Calculated properties

Calculations on Ru substituting for Co at the coincidence interface of Si-terminated CoSi2(111) with β-Si3N4(0001) (substituting on the most compressed Co site, one solute atom per 0.49 nm², matched at 4:1 surface cells, rotated by 0°, Si3N4 strained by -1.2% and -1.2%) with r²SCAN (remark: not checked against measurements; an idealized interface, with no sites tried inside the Si3N4) yield an impurity segregation energy with respect to a substitutional lattice site in bulk CoSi2 (negative if bound) of -0.67 eV.
Calculations on Ca2MgPd2 in No. 71 (r2SCAN-optimized geometry with lattice parameters a < b < c) with LAK + Boltzmann transport with a constant mean free path (remark: the same calculation in r2SCAN missed its lab check; the mean Hall coefficient's sign depends on the scattering that is assumed) yield an ordinary low-field Hall coefficient R_H for B ∥ a at 295 K (negative for electrons) of 0.602 ×10⁻¹⁰ m³/C, an ordinary R_H at 295 K (H ∥ b, low-field limit, negative if electron-like) of 0.184 ×10⁻¹⁰ m³/C, a low-field ordinary Hall coefficient R_H at 295 K for B ∥ c of 0.066 ×10⁻¹⁰ m³/C and an orientation-averaged normal Hall coefficient at 295 K (low field, negative for n-type conduction) of 0.284 ×10⁻¹⁰ m³/C.
With r²SCAN, we obtain for Al substituting for Sc at the Σ3 (112)[1-10] symmetric tilt grain boundary in L12 Al3Sc (number of solute atoms per unit GB area = 0.61 nm⁻²) a smallest distance between two Al atoms of 2.84 Å, a nearest-neighbour Al–Sc spacing (minimum) of 2.89 Å, an Al solute Bader net charge of -0.21 e and a change in grain boundary normal expansion with respect to the clean boundary of 0.00 Å.
With r2SCAN + T-matrix and Boltzmann transport, we obtain for the Sr_Si defect in 4H-SiC in No. 186 (4H, Si(k) site, q = -2, defect concentration 1×10²⁰ cm⁻³, free-carrier scattering neglected) (remark: this method missed its lab check on dopants that give free carriers; the defect's scattering is probably a little low) an average rate of phonon scattering by defects at 2 THz of 2.7 ns⁻¹, an average rate of phonon scattering by defects at 3 THz of 270 ns⁻¹, an average rate of phonon scattering by defects at 4 THz of 170 ns⁻¹, an average rate of phonon scattering by defects at 6 THz of 70 ns⁻¹, an average rate of phonon scattering by defects at 8 THz of 130 ns⁻¹ and an average rate of phonon scattering by defects at 12 THz of 110 ns⁻¹.